Simulation summary

## Pbcn ZrO2 (011) slab in vacuum (5 cation layers), indices defined for lattice constants 5.0, 5.6, 5.2 Å, nothing adsorbed
LDA on r2SCAN+rVV10 geometries results
remark: not checked against measurements; the Pbcn crystal isn't quite a minimum; it may have no barrier to the lower form; only metastable
surface energy σ (mean of both faces): 1.8 J/m^2
relative energy ΔE referenced to monoclinic P21/c bulk: 1081.0 meV per cation
size of the vacuum-level shift from one face to the other: 0.00 eV

## Ga(OH)2(H2O)–AsH2 + H3O⁺(aq) (Ga–As acid hydrolysis, GaAs cluster model), 1 M etchant, +6 explicit H2O, hydrolytic cleavage
PBE0-D3(BJ)/SMD//B3LYP-D4 results
remark: this method missed its lab check; the metal has fewer neighbors than in many solids, so may react far more easily than its film; the metal may hold too few waters; ωB97M-V's barriers on metals are below measured ones
Gibbs energy of activation at 25 °C taken as the largest increase from the reactants or any preceding minimum: 70.4 kJ/mol
common logarithm of the transition-state theory (TST) rate per bond per second in 1 molar etchant at 25 °C: 0.5

## bare AlN(10-10) surface, surface N atom (bonded to 3 Al, and to Ru of the adsorbate; level with the adsorbate-free surface's top heavy atom; one of 2 alike) beside intact adsorbed RuCp2, adsorbate coverage of 1.08 per nm²
r2SCAN on r2SCAN+rVV10 geometries results
remark: partly dissociated, with a bond stretched by over 18%
initial-state Bader charge of N (no core hole): -2.17 e
Bader charge on core-ionised N, counting the hole's positive charge: -1.67 e

## OH-terminated amorphous SiO2 (4.1 OH nm⁻²), (1-ethyl-1,4-cyclohexadiene)(ethylbenzene)ruthenium adsorbed on a full inhibitor layer of butylphosphonic acid (bound by BuPO3H2 + OH* → PC4H10O3* + H2O; 3.4 per nm²), less one molecule per cell,, 1.45 nm² surface unit cell
transition-state theory on optB88-vdW//r2SCAN+rVV10 results
remark: not checked against measurements; one patch of a glass that a learned potential made; the slab has a lower form; with estimated vibrations
Ea(molecular desorption, 250 °C) in the Arrhenius rate law: 1.33 eV
log10 of the molecular desorption rate constant in s⁻¹ at 150 °C: 3.3
log10 of the molecular desorption rate constant in s⁻¹ at 250 °C: 6.3
log10 of the molecular desorption rate constant in s⁻¹ at 350 °C: 8.3

## amorphous Si2N2O substrate exposing 1.7 NH2, 3.4 OH and 3.4 NH sites per square nanometer, reaction aniline → NHPh* + H* (by N-H scission, opening one of the surface's Si-N bonds), 1.18 nm² surface unit cell
optB88-vdW//r2SCAN+rVV10 results
remark: not checked against measurements; its edge-sharing tetrahedra may be unusually reactive; one patch of a glass that a learned potential made; the slab has a lower form
ΔE, separated reactants → adsorbed products: -0.86 eV

## a-In–Ga–Zn–O with cation ratio In:Ga:Zn = 2:1:2, hydroxyl's O at interstitial H (charge +1)
r2SCAN with half a core hole results
remark: such values missed their lab check; a learned potential made the glass; some sites aren't minima in HSE06; some sites include a lasting rearrangement of the glass
O K-edge XAS onset energy averaged over 14 sites (at a cross section of 0.25 Mb, broadened by 1 eV, aligned to the experimental ZnO peak): 533.48 eV
photon energy at which the O K-edge absorption cross-section rises to 0.25 Mb (lowest of 14 sites, 1 eV broadening, calibrated on the experimental ZnO peak): 532.52 eV
photon energy at which the O K-edge absorption cross-section rises to 0.25 Mb (highest of 14 sites, 1 eV broadening, calibrated on the experimental ZnO peak): 534.80 eV
1σ scatter of the O K-edge XAS onset over 14 sites: 0.68 eV
mean E_onset at the O K edge (3 sites bonded to 2 In + 1 Zn, threshold 0.25 Mb, broadening 1 eV, calibrated to expt. ZnO peak): 532.84 eV
mean E_onset at the O K edge (3 sites bonded to 1 In + 1 Zn, threshold 0.25 Mb, broadening 1 eV, calibrated to expt. ZnO peak): 533.39 eV

## reaction NbCp(CO)4* + H* → Nb(CO)4* + CpH* on Si-terminated NbSi2(10-12)
harmonic transition-state theory on r2SCAN+rVV10//rev-vdW-DF2 results
remark: the same calculation in rev-vdW-DF2 missed its lab check on barriers; the surface itself rearranges; the saddle is only one stage's, and another may be higher; the barrier may be far too high, as the path may not begin at the reactant's lowest pose; DFT didn't follow the whole path
300 °C reverse rate constant per site at unit coverages, log10(k/s⁻¹): -9.4

## isolated neutral Zn–Nb diatomic system, lowest-energy state found, zero impact parameter, as a function of c.m. collision energy
scalar-relativistic ωB97M-V results
remark: not checked against measurements
r_min at 1 eV: 2.109 Å
r_min at 3 eV: 1.907 Å
r_min at 10 eV: 1.627 Å
r_min at 30 eV: 1.348 Å
r_min at 100 eV: 1.061 Å
r_min at 300 eV: 0.822 Å

## bare Co(0001), reaction MoCl5 → MoCl4* + Cl* (dissociative adsorption), 0.84 nm² cell
rev-vdW-DF2//r2SCAN+rVV10 results
remark: not checked against measurements; its electronic state is in doubt
energy of the product relative to the separated reactants: -4.32 eV

## α-Al2O3 (space group R-3c, No. 167), C_Al center, charge +1, C3 symmetry, local vibrational mode: the highest of 2, 2-fold degenerate
DFT (r2SCAN) results
remark: its lab check passed, but had no case like this
change in harmonic wavenumber when the defect's carbon-12 atom is replaced by carbon-13: -41.0 cm⁻¹

## Chevrel-phase TlMo6S8, r2SCAN lattice parameters and atomic positions
LAK + Boltzmann transport with a constant mean free path results
remark: the same calculation in r2SCAN missed its lab check
295 K ordinary Hall coeff. (low field, B along a, − for electrons, + for holes): -8.57 ×10⁻¹⁰ m³/C
low-field ordinary Hall coeff. (295 K, B ∥ c, n-type negative): -4.59 ×10⁻¹⁰ m³/C
ordinary Hall coefficient R0 in the weak-field limit at 295 K, averaged over directions (negative for electron-like carriers): -7.24 ×10⁻¹⁰ m³/C

## clean monoclinic HfO2(-111) surface, C atom (bonded to H, 2 C and Ru, and to Hf of the surface) of intact adsorbed Ru(EtCp)2, adsorbate coverage of 0.76 per nm²
r2SCAN ΔSCF on r2SCAN+rVV10 geometries results
remark: its lab check passed, but had no case like this
C 1s core-electron binding energy (CEBE) from the adsorbate-free substrate's vacuum level on a scale anchored to one measured line: 289.74 eV

## amorphous Ga2O3 (a-Ga2O3), Ga atom (bonded to 4 O; 3.48 Å from the defect) at interstitial H (charge -1; as a hydroxyl; nearest metals Ga at 2.5 Å, Ga at 2.5 Å, Ga at 2.6 Å, Ga at 2.7 Å and Ga at 2.7 Å)
HSE06 on r2SCAN geometries results
remark: such values missed their lab check; a learned potential made the glass; metals trap two of the electrons, and in HSE06 such forms are almost never as stable as charge +1; includes a lasting rearrangement of the glass
⁷¹Ga C_Q: -24.1 MHz

## the reaction Mo(s) + MoBr4(g) → 2 MoBr2(s)
rev-vdW-DF2 results
remark: this method missed its lab check, putting depositions too far uphill
ΔE_elec of reaction: -2.62 eV
reaction free energy at 200 °C with each gas at 1 bar: -1.41 eV
reaction free energy at 300 °C with each gas at 1 bar: -1.17 eV
reaction free energy at 400 °C with each gas at 1 bar: -0.94 eV

## the gas-phase reaction Mo(OtBu)6 + H2O → Mo(OH)(OtBu)5 + tBuOH
PBE0-D3(BJ) results
imaginary frequency of the transition state (absolute value): 160 cm⁻¹
O···H separation in the TS structure for the bond undergoing scission: 1.047 Å
Mo···O separation in the TS structure for the bond undergoing scission: 2.238 Å
O-H distance of the forming bond at the TS: 1.360 Å
Mo-O distance of the forming bond at the TS: 2.476 Å

## gaseous SiMeCl3, name: trichloro(methyl)silane
PBE0-D3(BJ)//ωB97X-D3(BJ) results
remark: not checked against measurements
VIE: 11.15 eV
AIE: 10.58 eV
anion vertical electron detachment energy (VEDE): 2.53 eV

## gas-phase reaction Si(nBu)(OMe)3 → SiH(OMe)3 + C4H8, C4H8: 1-butene
transition-state theory on r2SCAN-D4//PBE0-D3(BJ) results
remark: not checked against measurements
log10 k∞ (s⁻¹) at 200 °C: -21.3
log10 k∞ (s⁻¹) at 300 °C: -15.3
log10 k∞ (s⁻¹) at 400 °C: -11.1

## W(110) (clean surface), bis(cyclopentadienyl)ruthenium adsorbed, 1.13 nm² surface unit cell
rev-vdW-DF2//r2SCAN+rVV10 results
remark: this method missed its lab check on desorption; crowded by its periodic images; the adsorbed molecule has a nearly broken bond
adsorption energy for molecular (undissociated) adsorption, negative if favorable: -2.97 eV

## diamond cubic Si (space group Fd-3m), interstitial Nb, charge 0, spin 1/2, about C3v symmetry, nucleus: Si with 4 Si at 2.35 to 2.36 Å, 6.09 Å from the atom with the most spin, mean of 6 alike
DD-PBE0 on HSE06 geometries results
remark: sensitive to the k-mesh
spin density integrated over the atom's Voronoi cell: 0.005 electrons

## *C2H4 → *CH2CH + *H over Ru(0001)
optB88-vdW//rev-vdW-DF2 results
remark: the same calculation in rev-vdW-DF2 missed its lab check
ETS − EIS, with the adsorbed reactant as initial state: 0.32 eV
saddle-point energy with respect to the gaseous reactant: -0.96 eV

## reaction Ni(tmeda)Cl2* + SiH3* → Ni(tmeda)Cl* + SiH3Cl* on Ni/Si-terminated NiSi(111), tmeda: tetramethylethylenediamine
RPBE//rev-vdW-DF2 results
remark: this method puts whole depositions too far uphill
ΔE of reaction with adsorbates at infinite separation: -0.53 eV

## bare Rh(111), O atom (bonded to C, and to 2 Rh of the surface) of intact adsorbed acetone, coverage 1.01 per nm²
r2SCAN+rVV10 results
r(O-C): 1.39 Å
distance from adsorbate O to the bonded surface Rh atom: 2.14 Å
height above the topmost non-hydrogen atom of the adsorbate-free surface: 1.7 Å

## OH-terminated amorphous TiO2 (4.1 OH nm⁻²), reaction [C6H6N]* + MoO2Cl2 → Cl* + [C6H6N]MoO2Cl at a full inhibitor layer of aniline (bound by aniline + OH* → C6H6N* + H2O; 2.7 per nm²), 1.46 nm² surface unit cell, gas-phase pressure of 10 Pa
transition-state theory on HSE06-D3(BJ)//r2SCAN+rVV10 results
remark: not checked against measurements; an unconfirmed saddle; one patch of a glass that a learned potential made; with estimated vibrations
log10[k(400 °C)/s⁻¹] for the adsorbed precursor state reacting: 6.4

## solid-to-gas transition 2 Cu(OAc) → Cu2C4H6O4, polymeric chains, space group P21/m, 4 formula units in the primitive cell
r2SCAN+rVV10//rev-vdW-DF2 results
remark: the same calculation in rev-vdW-DF2 missed its lab check on differences between like compounds; a free molecule has an imaginary mode
static sublimation energy without vibrational contributions: 168.8 kJ/mol
subl. enthalpy (298 K): 162.9 kJ/mol